First-principles data

According to LAK on r2SCAN geometries, a Ga atom (with a share of the trapped electrons; neighbours O at 1.87, 1.91, 2.09 and 2.10 Å; nearest metal Zn at 2.50 Å; 1.81 Å from the defect) at an O vacancy (charge 0; the missing O was bonded to 1 Ga and 3 Zn; nearest metals Zn at 1.7 Å, Ga at 1.8 Å, Zn at 2.2 Å, Zn at 3.3 Å and Zn at 3.5 Å) in amorphous InGaZnO₄ with a low mass density of 5.53 g cm⁻³ (remark: such values missed their lab check; a learned potential made the glass; the sign means little, as η is near 1) has a ⁷¹Ga NMR quadrupolar coupling parameter C_Q of 15.0 MHz and a quadrupole asymmetry parameter η of 0.97.